Crystal	Symmetry	Theory	Remark	Magnetic moment [μB per atom]
Fe3Ni20B6	Fm-3m	r2SCAN	the magnetic order is undecided	0.5